| Compound | Space group | Functional | Plasma frequency [eV] | Rms Fermi velocity [×10⁵ m/s] | Resistivity times mean free path [×10⁻¹⁶ Ω m²] | Lowest plasma frequency [eV] | Highest plasma frequency [eV] | Resistivity times mean free path along best axis [×10⁻¹⁶ Ω m²] |
|---|---|---|---|---|---|---|---|---|
| LaScGa2Al2 | P-3m1, #164 | r2SCAN | 3.66 | 4.42 | 17.3 | 3.53 | 3.72 | 17.1 |